Calculated properties

| crystal | symmetry | case | method | calculated band gap [eV] |
|---|---|---|---|---|
| Cu4SiCO6 | C2 | at 2 GPa | RPBE | 1.45 |